Ru(0001) with a quarter monolayer of atomic oxygen adsorbed at hcp hollows in a (2×2) arrangement, surface Ru atom (bonded to 9 Ru, and to O of the adsorbate; 1.1 Å below the adsorbate-free surface's top heavy atom; one of 2 alike) beside intact adsorbed Hf(OtBu)4, coverage 0.57 per nm²; r2SCAN+rVV10 (remark: a bond of the surface opens); minimum Ru–Ru bond length 2.62 Å; length of the longest ruthenium–ruthenium bond 2.78 Å; d(Ru–O_ads) 2.33 Å